First-principles data

Task: estimate the GGA-PBE result for a 2D sheet of germanium monoselenide (GeSe) (uniaxially strained in-plane by -0.8%, normal to a shortest lattice vector).
Answer: computed energy band gap 2.3 eV